Simulation summary

HSE06 hybrid DFT gives ZrScGe2As2 (space group P4mm) a cell volume per atom of 18.9 A^3/atom.

MS-PBEl predicts that HgBr3 (space group C2) (remark: doubtful: it relaxed to a cell whose proportions differ from the given one's by over 8%) has a cell volume per atom of 47.6 A^3/atom.

DFT (PBEsol) predicts that Ta2WCB2 (space group Amm2) has a cell volume per atom of 11.7 A^3/atom.

r2SCAN meta-GGA gives Ta2ZnAl (space group Amm2) (+1% biaxial strain in the (001) plane) a cell volume per atom of 16.4 A^3/atom.

HISS predicts that TiMo2TaSi4 (space group Pmm2) (+1.5% uniaxial strain along [010]) has a cell volume per atom of 14.6 A^3/atom.

GFN1-xTB (tight binding) predicts that ordered Ge0.25Si0.75C (space group P-4m2) (under uniaxial strain of -1.5% in the [001] direction) has a cell volume per atom of 11.4 A^3/atom.

MACE-MPA-0 (machine-learned potential) predicts that Zn7Sb (space group P-6m2) has a cell volume per atom of 17.7 A^3/atom.

SG4 predicts that Ti3Ta3C4N2 (space group P4mm) has a cell volume per atom of 10.3 A^3/atom.

r2SCAN meta-GGA predicts that In2ZnCu2Se3S2 (space group Cm) has a cell volume per atom of 22.8 A^3/atom.

DFT (PBEsol) gives ZnMnSr2O2Se2 (space group Cm) a cell volume per atom of 20.2 A^3/atom.

r2SCAN+rVV10 predicts that SnHgCu2STe2Se (space group Cm) has a cell volume per atom of 26.1 A^3/atom.

HSE06 hybrid DFT gives PbCdSnS3 (space group P3m1) (-0.75% biaxial strain in the (0001) plane) a cell volume per atom of 23.6 A^3/atom.